GGA-PBEsol predicts that Co_Zn in ZnTe (1/27 substitution) has a cell spin magnetic moment of 3 Bohr magnetons and a maximum spin magnetic moment on a single atom of 2.014 Bohr magnetons.
r2SCAN+SOC predicts that Ag_Zr in ZrNi2Si2 (I4/mmm) (1/5 substitution) has a near-Fermi-level density of states (DOS, window half-width ≈ 0.4 eV) of 0.538 states/eV per atom.
r²SCAN predicts that neutral V_Ir in MgTiIrRh (F-43m) (32-atom host supercell) has a mean radial shift ⟨Δr⟩ of the defect's first neighbours (negative if inward) of -0.052 angstrom and a maximum displacement of a host atom from its unrelaxed position of 0.107 angstrom.
HISS predicts that an atomically thin sheet of TaMoSe4 (Pmma) (thickness of 2 layers) has a vacuum work function of 5.82 eV.
GGA-PBEsol predicts that P substituting for N (site 2 of 3) in Cr3N2 (C2/m) (1 in 18) has a substitution energy E_sub of 1.16 eV.
HSE predicts that the Sc5Pd4Al (110) surface (P4/mmm) (9.3 Å slab) (remark: doubtful: it includes the strain energy of another functional's geometry) has a surface energy γ of 1.27 J m⁻².
AM05 gives neutral Sc_In in ScInAl6N8 (P3m1) (relative to the pure elements, supercell of 64 atoms) (remark: doubtful: it includes the strain energy of another functional's geometry) a defect formation enthalpy ΔH_f of -4.00 eV.
rev-vdW-DF2 gives neutral V_Te in Ag3Te (Pm-3m) (32-atom host supercell) a near-Fermi-level density of states (DOS, window half-width ≈ 0.4 eV) of 0.270 states/eV per atom.